Simulation summary

## LaMnCoGe$_{2}$ in I-4m2, #119
DFT (r2SCAN) results
La 5d projected DOS at the Fermi level (states/eV per La atom): 0.31
La 4f projected DOS at the Fermi level (states/eV per La atom): 0.021
Mn 3d projected DOS at the Fermi level (states/eV per Mn atom): 0.14
Co 3d projected DOS at the Fermi level (states/eV per Co atom): 0.18
Ge 4s projected DOS at the Fermi level (states/eV per Ge atom): 0.003
Ge 4p projected DOS at the Fermi level (states/eV per Ge atom): 0.061

## Sb$_{4}$Se$_{3}$ in R-3m, #166
r²SCAN+rVV10 results
Sb 5s projected DOS at the Fermi level (states/eV per Sb atom): 0.002
Sb 5p projected DOS at the Fermi level (states/eV per Sb atom): 0.024
Se 4p projected DOS at the Fermi level (states/eV per Se atom): 0.010

## FeNi$_{3}$ in Pmmn, #59
DFT (r2SCAN) results
Fe 3d projected DOS at the Fermi level (states/eV per Fe atom): 0.23
Ni 3d projected DOS at the Fermi level (states/eV per Ni atom): 0.75

## BaRh$_{2}$Sn$_{2}$ in P4/nmm, #129
DFT (r2SCAN) results
Ba 5d projected DOS at the Fermi level (states/eV per Ba atom): 0.55
Rh 4d projected DOS at the Fermi level (states/eV per Rh atom): 0.65
Sn 5s projected DOS at the Fermi level (states/eV per Sn atom): 0.050
Sn 5p projected DOS at the Fermi level (states/eV per Sn atom): 0.58

## YPtGe in P-6m2, #187
DFT (r2SCAN) results
Y 4d projected DOS at the Fermi level (states/eV per Y atom): 0.62
Pt 5d projected DOS at the Fermi level (states/eV per Pt atom): 0.22
Ge 4s projected DOS at the Fermi level (states/eV per Ge atom): 0.021
Ge 4p projected DOS at the Fermi level (states/eV per Ge atom): 0.42

## Ba2Pd6AuBi in R-3
DFT (r2SCAN) results
Ba 5d projected DOS at the Fermi level (states/eV per Ba atom): 0.17
Pd 4d projected DOS at the Fermi level (states/eV per Pd atom): 0.20
Au 5d projected DOS at the Fermi level (states/eV per Au atom): 0.072
Bi 6s projected DOS at the Fermi level (states/eV per Bi atom): 0.043
Bi 6p projected DOS at the Fermi level (states/eV per Bi atom): 0.46

## Sc$_{3}$Pt$_{4}$In$_{4}$ in Immm, #71
DFT (r2SCAN) results
Sc 3d projected DOS at the Fermi level (states/eV per Sc atom): 0.45
Pt 5d projected DOS at the Fermi level (states/eV per Pt atom): 0.14
In 5s projected DOS at the Fermi level (states/eV per In atom): 0.036
In 5p projected DOS at the Fermi level (states/eV per In atom): 0.28

## VCo4Zn3 in I4/mmm
DFT (r2SCAN) results
V 3d projected DOS at the Fermi level (states/eV per V atom): 0.50
Co 3d projected DOS at the Fermi level (states/eV per Co atom): 0.53
Zn 3d projected DOS at the Fermi level (states/eV per Zn atom): 0.020

## MgRhSn in P4/nmm, #129
DFT (r2SCAN) results
Rh 4d projected DOS at the Fermi level (states/eV per Rh atom): 0.69
Sn 5s projected DOS at the Fermi level (states/eV per Sn atom): 0.052
Sn 5p projected DOS at the Fermi level (states/eV per Sn atom): 0.68

## ThNiAl in P-62m, #189
DFT (r2SCAN) results
Th 6d projected DOS at the Fermi level (states/eV per Th atom): 0.44
Th 5f projected DOS at the Fermi level (states/eV per Th atom): 0.13
Ni 3d projected DOS at the Fermi level (states/eV per Ni atom): 0.20
Al 3p projected DOS at the Fermi level (states/eV per Al atom): 0.20

## rhombohedral Bi in R-3m
r²SCAN+rVV10 results
Bi 6s projected DOS at the Fermi level (states/eV per Bi atom): 0.010
Bi 6p projected DOS at the Fermi level (states/eV per Bi atom): 0.064

## CaLa$_{2}$Ag$_{2}$Al$_{7}$ in R-3m, #166
DFT (r2SCAN) results
Ca 3d projected DOS at the Fermi level (states/eV per Ca atom): 0.34
La 5d projected DOS at the Fermi level (states/eV per La atom): 0.79
La 4f projected DOS at the Fermi level (states/eV per La atom): 0.079
Ag 4d projected DOS at the Fermi level (states/eV per Ag atom): 0.043
Al 3p projected DOS at the Fermi level (states/eV per Al atom): 0.31

## Y$_{4}$Sb$_{2}$PS in P2/m, #10
r²SCAN+rVV10 results
Y 4d projected DOS at the Fermi level (states/eV per Y atom): 0.37
Sb 5s projected DOS at the Fermi level (states/eV per Sb atom): 0.002
Sb 5p projected DOS at the Fermi level (states/eV per Sb atom): 0.097
P 3p projected DOS at the Fermi level (states/eV per P atom): 0.059
S 3p projected DOS at the Fermi level (states/eV per S atom): 0.043

## SrPdGe in I4$_{1}$md, #109
DFT (r2SCAN) results
Sr 4d projected DOS at the Fermi level (states/eV per Sr atom): 0.29
Pd 4d projected DOS at the Fermi level (states/eV per Pd atom): 0.25
Ge 4s projected DOS at the Fermi level (states/eV per Ge atom): 0.027
Ge 4p projected DOS at the Fermi level (states/eV per Ge atom): 0.62

## Ba$_{2}$Sr$_{3}$Al$_{6}$ in P-6m2, #187
DFT (r2SCAN) results
Ba 5d projected DOS at the Fermi level (states/eV per Ba atom): 0.54
Sr 4d projected DOS at the Fermi level (states/eV per Sr atom): 0.52
Al 3p projected DOS at the Fermi level (states/eV per Al atom): 0.65

## Y2Mg3Ag4 in P-3m1
DFT (r2SCAN) results
Y 4d projected DOS at the Fermi level (states/eV per Y atom): 1.47
Ag 4d projected DOS at the Fermi level (states/eV per Ag atom): 0.058